Calculated properties

Within r²SCAN, the interstitial-substitutional C-F pair (F on the Cu site) in copper (No. 225) (supercell of 108 sites, d_pair = 3.44 Å, no host neighbors in common, CN(C–Cu) = 6) is found to have a relaxation volume change ΔV_rel on pairing of 0.0 Å^3, a maximum displacement d_max of the host atoms of 0.15 angstrom, a net Bader charge of carbon of -0.95 e, a nearest C–Cu separation of 1.89 angstrom, a net Bader charge of fluorine of -0.75 e and a nearest F–Cu separation of 2.22 angstrom.